Calculated properties

We ran r²SCAN on MgTiCuZn (F-43m) (external pressure of 10 GPa) and found that its electronic DOS in a window of about ±0.2 eV centered on the Fermi energy is 0.467 states/eV per atom and its mean Fermi speed is 4.613 10⁵ m/s.
When YTa2Ge2 (I4/mmm) is calculated with SCAN, the electronic DOS in a window of about ±0.2 eV centered on the Fermi energy is 0.259 states/eV per atom.
We ran LDA on MgRu2Ge2 (I4/mmm) and found that its electronic DOS in a window of about ±0.2 eV centered on the Fermi energy is 0.245 states/eV per atom.
We ran BEEF-vdW on hexagonal ZrO (+1.8% shear deformation between [0001] and [1-100]) and found that its electronic DOS in a window of about ±0.2 eV centered on the Fermi energy is 0.041 states/eV per atom, its strain-induced change in total energy is 1.641 meV/atom and its τ is 2.217 GPa.